Relaxed structures from a DFT study of SiF2I adsorbed on Mo/Si-terminated tetragonal MoSi2(110)

They can include metastable forms and reference structures, such as a clean host or a free molecule. Learned potentials proposed many of the starting structures, and made any amorphous part.

A slab (F2IMo28Si57), relaxed in rev-vdW-DF2 with the first 42 atoms held:
88
Lattice="12.0174 0 0 -6.0044 10.4182 0 0 0 22.5" pbc="T T F"
Si 10.746 0.245 6
Mo 8.155 0.744 6
Si 5.564 1.243 6
Si 3.021 1.733 6
Mo 0.43 2.232 6
Si 9.857 2.732 6
Si 7.314 3.222 6
Mo 4.723 3.721 6
Si 2.132 4.22 6
Si -0.411 4.71 6
Mo -3.002 5.209 6
Si 6.424 5.708 6
Si 3.881 6.198 6
Mo 1.29 6.697 6
Si -1.301 7.197 6
Si -3.844 7.686 6
Mo 5.583 8.186 6
Si 2.992 8.685 6
Si 0.449 9.175 6
Mo -2.142 9.674 6
Si -4.733 10.173 6
Mo 0 0 8.274
Si 9.426 0.499 8.274
Si 6.884 0.989 8.274
Mo 4.293 1.488 8.274
Si 1.702 1.988 8.274
Si -0.841 2.477 8.274
Mo 8.585 2.977 8.274
Si 5.994 3.476 8.274
Si 3.451 3.966 8.274
Mo 0.86 4.465 8.274
Si -1.731 4.964 8.274
Si 7.744 5.454 8.274
Mo 5.153 5.953 8.274
Si 2.562 6.452 8.274
Si 0.019 6.942 8.274
Mo -2.572 7.441 8.274
Si 6.854 7.941 8.274
Si 4.312 8.431 8.274
Mo 1.721 8.93 8.274
Si -0.871 9.429 8.274
Si -3.413 9.919 8.274
Mo 8.157 0.745 10.516
Mo 0.429 2.232 10.52
Si 7.331 3.221 10.543
Mo 4.723 3.722 10.514
Si 2.116 4.225 10.543
Mo -2.995 5.21 10.513
Mo 1.284 6.702 10.511
Mo 5.58 8.165 10.544
Mo -2.14 9.691 10.534
Si 10.748 0.237 10.575
Si 5.569 1.245 10.579
Si 3.016 1.734 10.58
Si 9.864 2.729 10.569
Si -0.416 4.714 10.568
Si 6.439 5.702 10.561
Si 3.865 6.197 10.56
Si -1.302 7.204 10.568
Si -3.844 7.69 10.579
Si 2.993 8.684 10.581
Si 0.448 9.179 10.572
Si -4.734 10.169 10.577
Mo 8.594 2.986 12.712
Si 6.043 3.477 12.739
Si 3.409 3.985 12.738
Mo 0.859 4.475 12.713
Mo -2.568 7.449 12.723
Mo 1.717 8.934 12.729
Mo 6.009 10.405 12.731
Si 9.404 0.504 12.833
Si 6.927 0.986 12.823
Mo 4.303 1.542 12.775
Si 1.656 1.985 12.829
Si -0.808 2.472 12.839
Si -1.756 4.972 12.828
Si 7.784 5.458 12.837
Mo 5.14 5.885 12.758
Si 2.525 6.465 12.834
Si 0.034 6.945 12.822
Si -0.9 9.438 12.844
Si -3.379 9.916 12.844
Si 6.813 7.927 12.877
Si 4.342 8.403 12.875
Si 5.026 5.217 15.13
I 4.481 2.391 15.527
F 6.307 5.189 16.113
F 3.829 5.656 16.123

A slab (F2IMo28Si57), relaxed in rev-vdW-DF2 with the first 42 atoms held:
88
Lattice="12.0174 0 0 -6.0044 10.4182 0 0 0 22.5" pbc="T T F"
Si 10.746 0.245 6
Mo 8.155 0.744 6
Si 5.564 1.243 6
Si 3.021 1.733 6
Mo 0.43 2.232 6
Si 9.857 2.732 6
Si 7.314 3.222 6
Mo 4.723 3.721 6
Si 2.132 4.22 6
Si -0.411 4.71 6
Mo -3.002 5.209 6
Si 6.424 5.708 6
Si 3.881 6.198 6
Mo 1.29 6.697 6
Si -1.301 7.197 6
Si -3.844 7.686 6
Mo 5.583 8.186 6
Si 2.992 8.685 6
Si 0.449 9.175 6
Mo -2.142 9.674 6
Si -4.733 10.173 6
Mo 0 0 8.274
Si 9.426 0.499 8.274
Si 6.884 0.989 8.274
Mo 4.293 1.488 8.274
Si 1.702 1.988 8.274
Si -0.841 2.477 8.274
Mo 8.585 2.977 8.274
Si 5.994 3.476 8.274
Si 3.451 3.966 8.274
Mo 0.86 4.465 8.274
Si -1.731 4.964 8.274
Si 7.744 5.454 8.274
Mo 5.153 5.953 8.274
Si 2.562 6.452 8.274
Si 0.019 6.942 8.274
Mo -2.572 7.441 8.274
Si 6.854 7.941 8.274
Si 4.312 8.431 8.274
Mo 1.721 8.93 8.274
Si -0.871 9.429 8.274
Si -3.413 9.919 8.274
Si 10.762 0.239 10.543
Mo 8.155 0.742 10.514
Si 5.547 1.244 10.542
Mo 0.431 2.232 10.52
Mo 4.721 3.72 10.516
Mo 9.014 5.191 10.534
Mo 1.293 6.717 10.544
Mo 5.589 8.181 10.511
Mo -2.148 9.673 10.513
Si 3.014 1.735 10.569
Si 9.862 2.73 10.58
Si 7.309 3.22 10.579
Si 2.13 4.227 10.575
Si -0.409 4.714 10.577
Si 6.426 5.703 10.572
Si 3.881 6.199 10.581
Si -1.3 7.193 10.579
Si -3.841 7.679 10.568
Si 3.008 8.685 10.56
Si 0.435 9.18 10.561
Si -4.727 10.169 10.568
Si 9.469 0.478 12.738
Si 6.835 0.988 12.738
Mo 4.285 1.478 12.712
Mo 0.865 4.477 12.731
Mo 5.157 5.948 12.729
Mo -2.576 7.434 12.724
Mo 6.015 10.407 12.713
Si 1.669 1.992 12.839
Si -0.795 2.479 12.829
Mo 8.575 2.921 12.775
Si 5.951 3.478 12.823
Si 3.474 3.96 12.833
Si -1.764 4.966 12.844
Si 7.774 5.444 12.844
Si 6.841 7.937 12.822
Si 4.349 8.417 12.834
Mo 1.734 8.998 12.758
Si -0.91 9.424 12.836
Si -3.387 9.911 12.828
Si 2.532 6.479 12.875
Si 0.061 6.955 12.877
Si 1.84 9.662 15.13
I 8.399 2.066 15.527
F 3.026 9.21 16.13
F 0.552 9.7 16.104

A slab (F2IMo28Si57), relaxed in rev-vdW-DF2 with the first 42 atoms held:
88
Lattice="12.0174 0 0 -6.0044 10.4182 0 0 0 22.5" pbc="T T F"
Si 10.746 0.245 6
Mo 8.155 0.744 6
Si 5.564 1.243 6
Si 3.021 1.733 6
Mo 0.43 2.232 6
Si 9.857 2.732 6
Si 7.314 3.222 6
Mo 4.723 3.721 6
Si 2.132 4.22 6
Si -0.411 4.71 6
Mo -3.002 5.209 6
Si 6.424 5.708 6
Si 3.881 6.198 6
Mo 1.29 6.697 6
Si -1.301 7.197 6
Si -3.844 7.686 6
Mo 5.583 8.186 6
Si 2.992 8.685 6
Si 0.449 9.175 6
Mo -2.142 9.674 6
Si -4.733 10.173 6
Mo 0 0 8.274
Si 9.426 0.499 8.274
Si 6.884 0.989 8.274
Mo 4.293 1.488 8.274
Si 1.702 1.988 8.274
Si -0.841 2.477 8.274
Mo 8.585 2.977 8.274
Si 5.994 3.476 8.274
Si 3.451 3.966 8.274
Mo 0.86 4.465 8.274
Si -1.731 4.964 8.274
Si 7.744 5.454 8.274
Mo 5.153 5.953 8.274
Si 2.562 6.452 8.274
Si 0.019 6.942 8.274
Mo -2.572 7.441 8.274
Si 6.854 7.941 8.274
Si 4.312 8.431 8.274
Mo 1.721 8.93 8.274
Si -0.871 9.429 8.274
Si -3.413 9.919 8.274
Mo 8.156 0.742 10.51
Mo 0.435 2.242 10.535
Mo 4.724 3.721 10.52
Mo 9.005 5.217 10.513
Mo 1.297 6.69 10.52
Mo 5.584 8.186 10.518
Mo -2.146 9.663 10.531
Si 10.748 0.243 10.569
Si 5.563 1.245 10.568
Si 3.019 1.733 10.581
Si 9.856 2.729 10.565
Si 7.312 3.219 10.565
Si 2.146 4.218 10.557
Si -0.419 4.713 10.551
Si 6.422 5.708 10.57
Si 3.882 6.198 10.574
Si -1.306 7.195 10.573
Si -3.852 7.687 10.578
Si 2.996 8.685 10.567
Si 0.452 9.177 10.564
Si -4.73 10.175 10.577
Mo 4.296 1.492 12.725
Mo 8.587 2.975 12.715
Mo 5.152 5.952 12.724
Mo 1.724 8.93 12.717
Mo -6.002 10.414 12.725
Si 9.403 0.497 12.814
Si 6.906 0.991 12.813
Si -0.824 2.452 12.837
Si 5.967 3.486 12.829
Si 3.456 3.972 12.844
Mo 0.82 4.492 12.757
Si -1.757 4.927 12.771
Si 7.761 5.428 12.826
Si 2.544 6.467 12.84
Si 0.057 6.973 12.793
Mo -2.535 7.417 12.783
Si 6.835 7.931 12.83
Si 4.347 8.425 12.832
Si -0.885 9.458 12.814
Si 1.665 2.007 12.876
Si -3.375 9.92 12.854
Si 0.397 4.941 15.151
I -1.719 6.916 15.534
F -0.304 3.879 16.147
F 1.415 5.711 16.141

A slab (F2IMo28Si57), relaxed in rev-vdW-DF2 with the first 42 atoms held:
88
Lattice="12.0174 0 0 -6.0044 10.4182 0 0 0 22.5" pbc="T T F"
Si 10.746 0.245 6
Mo 8.155 0.744 6
Si 5.564 1.243 6
Si 3.021 1.733 6
Mo 0.43 2.232 6
Si 9.857 2.732 6
Si 7.314 3.222 6
Mo 4.723 3.721 6
Si 2.132 4.22 6
Si -0.411 4.71 6
Mo -3.002 5.209 6
Si 6.424 5.708 6
Si 3.881 6.198 6
Mo 1.29 6.697 6
Si -1.301 7.197 6
Si -3.844 7.686 6
Mo 5.583 8.186 6
Si 2.992 8.685 6
Si 0.449 9.175 6
Mo -2.142 9.674 6
Si -4.733 10.173 6
Mo 0 0 8.274
Si 9.426 0.499 8.274
Si 6.884 0.989 8.274
Mo 4.293 1.488 8.274
Si 1.702 1.988 8.274
Si -0.841 2.477 8.274
Mo 8.585 2.977 8.274
Si 5.994 3.476 8.274
Si 3.451 3.966 8.274
Mo 0.86 4.465 8.274
Si -1.731 4.964 8.274
Si 7.744 5.454 8.274
Mo 5.153 5.953 8.274
Si 2.562 6.452 8.274
Si 0.019 6.942 8.274
Mo -2.572 7.441 8.274
Si 6.854 7.941 8.274
Si 4.312 8.431 8.274
Mo 1.721 8.93 8.274
Si -0.871 9.429 8.274
Si -3.413 9.919 8.274
Mo 8.155 0.743 10.513
Mo 0.433 2.235 10.511
Mo 4.725 3.734 10.534
Mo -2.993 5.214 10.52
Mo 1.292 6.696 10.523
Si -3.852 7.686 10.549
Mo 5.57 8.181 10.512
Mo -2.145 9.661 10.536
Si 10.744 0.248 10.564
Si 5.564 1.238 10.567
Si 3.023 1.736 10.568
Si 9.861 2.73 10.563
Si 7.316 3.218 10.564
Si 2.134 4.22 10.576
Si -0.409 4.711 10.576
Si 6.42 5.712 10.573
Si 3.875 6.201 10.579
Si -1.287 7.193 10.559
Si 2.988 8.685 10.571
Si 0.447 9.173 10.581
Si -4.733 10.176 10.566
Mo 12.015 0.001 12.715
Mo 4.295 1.486 12.72
Mo 8.591 2.976 12.714
Mo 0.865 4.464 12.73
Mo 1.718 8.927 12.729
Si 9.4 0.488 12.822
Si 6.907 0.978 12.818
Si 1.681 2.001 12.82
Si -0.816 2.483 12.813
Si 5.975 3.447 12.818
Si 3.491 3.964 12.85
Si -1.75 4.959 12.841
Si 7.769 5.413 12.788
Mo 5.2 5.966 12.787
Si 2.541 6.454 12.838
Mo -2.621 7.429 12.758
Si 6.845 7.985 12.766
Si 4.332 8.451 12.822
Si -3.392 9.937 12.842
Si 0.03 6.938 12.856
Si -0.917 9.415 12.867
Si -3.174 7.179 15.155
I 6.124 6.138 15.534
F -2.525 6.079 16.142
F -3.436 8.421 16.154
